First-principles data

| crystal | system | method | remark | reacting Si–Cl bond distance at the saddle point [Å] | reacting Mo–O bond distance at the saddle point [Å] | reacting Si–O bond distance at the saddle point [Å] | reacting Mo–Cl bond distance at the saddle point [Å] |
|---|---|---|---|---|---|---|---|
| amorphous SiO2 with 4.1×10¹⁴ OH/cm² | reaction O-[C4H12NSi]* + MoCl5 → O-MoCl4* + [C4H12NSi]Cl at a full inhibitor layer of bis(dimethylamino)dimethylsilane (bound by SiMe2(NMe2)2 + H* → SiC4H12N* + C2H7N; 2.1 per nm²), 1.45 nm² supercell | r2SCAN+rVV10 | one patch of a glass that a learned potential made; the slab has a lower form | 2.20 | 2.37 | 2.06 | 2.46 |